An O atom (neighbours Zn at 1.94 Å (which has 4 O), In at 2.14 Å (5 O), In at 2.14 Å (5 O), In at 2.34 Å (7 O)) in InGaZnO4 with an amorphous structure (quenched structure 7, no defects, broadening of 1 eV, energy axis shifted so the ZnO peak matches experiment) was studied in r2SCAN with half a core hole (remark: not checked against measurements; a learned potential made the glass), where its peak cross-section of the O K-edge absorption (1st of 2 peaks) equals 0.98 Mb and its peak cross-section of the O K-edge absorption (2nd of 2 peaks) equals 1.00 Mb.